Calculated properties

Q: What does r2SCAN give for OSrTeZn (P63mc, No. 186)?
A: The hole mass (harmonic mean over directions) is 0.344 m_e.